First-principles data

According to r2SCAN+rVV10, Ba3FeUSe6 [R-3c] has an electrons per atom (filled shells, Ba 5p) of 6.0, a band centre from the valence band top (filled shells, Ba 5p) of -13.12 eV, an electrons per atom (filled shells, Fe 3d) of 6.3, a band centre from the valence band top (filled shells, Fe 3d) of -3.39 eV, an electrons per atom (filled shells, U 6d) of 2.5 and an electrons per atom (filled shells, U 5f) of 2.9.
According to r2SCAN shifted to the HSE06 gap, NaLiAlF5 [C2/c] has a refractive index at long wavelengths of 1.33, an electronic permittivity of 1.78, a refractive index at 589 nm of 1.34, a birefringence at long wavelengths of 0.003, a birefringence at 589 nm of 0.003 and a Abbe number of 130.
At the r2SCAN+rVV10 shifted to the HSE06 gap level, CuSbS2 [P-1] shows a refractive index at long wavelengths of 3.27, an electronic permittivity of 10.7, a refractive index at 589 nm of 4.12, a birefringence at long wavelengths of 0.859, a birefringence at 589 nm of 1.980 and an onset of direct absorption at 1 per μm of 1.38 eV.
According to r2SCAN+U+rVV10, YFe2I8 [C2/m] has a mean Bader charge (Y) of 1.96 e, a mean Bader charge (Fe) of 1.03 e and a mean Bader charge (I) of -0.50 e.
At the r2SCAN+U level, Ag3Mn(PO4)2 [P-1] shows an electron density of states mass of 12 m_e, an effective density of conduction states at 300 K of 1e+21 per cm³, a distance to the next conduction band of its spin of 0.72 eV, a hole mass of 3.2 m_e, a hole density of states mass of 4.3 m_e and an effective density of valence states at 300 K of 2.2e+20 per cm³.
According to DFT-r2SCAN, Sr4AuSn [C2/c] has a states at Fermi level with spin-orbit coupling of 0.68 per eV per atom.
At the DFT-r2SCAN level, Ca8Au2Bi [C2/m] (remark: elastically unstable) shows an elastic constant (C11) of 55.6 GPa, an elastic constant (C12) of 19.8 GPa, an elastic constant (C13) of 18.2 GPa, an elastic constant (C22) of 57.3 GPa, an elastic constant (C23) of 19.6 GPa and an elastic constant (C33) of 43.4 GPa.
According to DFT-r2SCAN, NdPdCd2 [Cmcm] has an interband ε2 (0.5 eV) of 57, an interband ε2 (0.75 eV) of 39, an interband ε2 (1 eV) of 34, an interband ε2 (1.25 eV) of 26, an interband ε2 (1.5 eV) of 21 and an interband ε2 (2 eV) of 24.
At the DFT-HSE06 level, C28H32Cl2MnN8O2 [P-1] shows a calculated least direct gap of 3.91 eV.
At the DFT-r2SCAN level, Ba2Mn2As2O [C2/m] shows a mean Bader basin volume (Ba) of 26.4 Å³, a mean Bader basin volume (Mn) of 13.9 Å³, a mean Bader basin volume (As) of 33.0 Å³ and a mean Bader basin volume (O) of 15.1 Å³.
According to DFT-r2SCAN, Y2NiPd3Al4 [P-4m2] has a mean Bader charge (Y) of 1.77 e, a mean Bader charge (Ni) of -1.49 e, a mean Bader charge (Pd) of -2.66 e and a mean Bader charge (Al) of 1.48 e.
At the r2SCAN+rVV10 shifted to the HSE06 gap level, PbLa2Br2 [R-3m] shows a calculated onset above band gap of 0.33 eV, an onset of direct absorption at 10 per μm of 0.89 eV, a direct absorption at 589 nm of 21 per μm and an efficiency of an ideal solar cell 0.5 μm thick by direct absorption of 11.5 %.
At the DFT-r2SCAN level, ErCo3Si2 [Imma] shows an interband ε2 (3 eV) of 11 and an interband ε2 (5 eV) of 9.2.
At the DFT-r2SCAN level, Ba2SrMg9 [R-3m] shows a bulk modulus of 26 GPa.
According to r2SCAN+rVV10, BaYCuTe3 [P2_1/m] has an energy of formation of -1.5 eV/atom.
At the r2SCAN+rVV10 level, GeB2O3F2 [P31m] shows a bulk over shear modulus of 1.27, a longitudinal sound speed of 6.32 km/s, a transverse sound speed of 3.92 km/s, a mean sound speed of 4.32 km/s, a Debye temperature of 605 K and a minimum lattice thermal conductivity of 1.7 W/(m K).